Computed values

Calculations on Ba3MgSb2O9 [P6_3/mmc, No. 194] with hybrid DFT (HSE06) yield a calculated minimum vertical gap between the valence and conduction bands of 4.79 eV. With band alignment (HSE06, as a correction to r2SCAN+rVV10), we obtain for the (01-12) surface of GdBN2 [R-3c] (remark: about 1.5 eV more on a face of like energy) a HSE06 limiting barrier height for carriers from InP of -1.67 eV and a HSE06 hole injection barrier from InP at the lowest-energy surface of -1.67 eV. With derived from HSE06, and from the study of doping limits (r2SCAN, against HSE06's band edges), we obtain for ordered Ge0.125Si0.875 [P-43m, No. 215] a width of the Fermi-level window between the doping limits of 3.78 eV. Calculations on ScNbN2 [P4/mmm, No. 123] with r2SCAN+rVV10 yield an atomic volume of 10.8 Å3/atom. With DFT (r2SCAN), we obtain for Rb4Ca3F10 [I4/mmm, No. 139] a net spin moment of 0.00 Bohr magnetons per atom. With DFT (r2SCAN), we obtain for TaPt12Ag3 [P4/mmm] an E_f of -0.22 eV per atom. With r2SCAN+rVV10, we obtain for 4H hexagonal Ag a B_0 of 113 GPa. When Ag (Fm-3m) is measured, the bulk modulus is 100.7 GPa (300 K). Calculations on the (001) surface of BaCuSb2 [Cmcm] with r2SCAN+rVV10 yield an E_surf of 0.54 J m⁻². Calculations on Zr5CuBi3 [P63/mcm] with DFT (r2SCAN) yield a G of 63 GPa and a Young's modulus (Y) of 160 GPa. Calculations on AlAsO3 [R-3, No. 148] with DFT (r2SCAN) yield a B_0 of 43 GPa. Calculations on Ru2O5 [C2/c, No. 15] with DFT (r2SCAN) yield a largest local moment of 0.96 μB, a μ_0M_s of 0.00 T, a Fermi-level spin polarization magnitude of 0.00 % and an E(lowest non-FM order) − E(FM) of -106 meV per magnetic atom. With HSE06, as a correction to r2SCAN+rVV10, we obtain for a (010)-oriented KNb4Sb5O18 surface [Cm, No. 8] a HSE06 ionisation potential (IP) of 7.84 eV and an electron affinity (EA) from the HSE06 hybrid functional of 4.34 eV. Calculations on a neutral O vacancy in MgSiO3 [Pbca] with DFT (r2SCAN) yield a change in net spin moment caused by a single vacancy of 0.00 μB. With DFT (r2SCAN), we obtain for BaMn2Ge2 [I4/mmm, No. 139] a lowest antisite pair formation energy of 2.49 eV. Calculations on Pu [I4/mmm, No. 139] with DFT (r2SCAN) yield a calculated E_g of 0.00 eV. In the lab, it shows a band gap of 0 eV (δ', metallic, no gap). Calculations on Zr16PtAs15 [Im-3m, No. 229] with DFT (r2SCAN) yield a density of 7.08 g cm⁻³, an atomisation energy per atom of 5.63 eV per atom and a N(E_F) of 0.448 per eV per atom.